Simulation summary

[r²SCAN] CsSc3Pt2Sn intermetallic (No. 139): shear modulus of elasticity = 16 GPa, E = 39 GPa
[r²SCAN+rVV10] Ir1 Si1 Te3 (No. 162): shear modulus of elasticity = 15 GPa, E = 40 GPa
[r²SCAN+rVV10] ZrW2N4 (Pnnm): shear modulus of elasticity = 184 GPa, E = 452 GPa
[r²SCAN+rVV10] magnesium tantalum fluoride (MgTaF7) (No. 74): shear modulus of elasticity = 19 GPa, E = 45 GPa
[r²SCAN] manganese scandium molybdenum oxide (MnSc2Mo2O12) (No. 60): shear modulus of elasticity = 24 GPa, E = 55 GPa
[r²SCAN+U] chromium vanadium oxide (CrVO3) (No. 155): shear modulus of elasticity = 56 GPa, E = 155 GPa
[r²SCAN] RbTbS2 (R-3m): shear modulus of elasticity = 29 GPa, E = 72 GPa
[PBEsol] potassium vanadium oxide (KV2O5) (No. 59): shear modulus of elasticity = 30 GPa, E = 73 GPa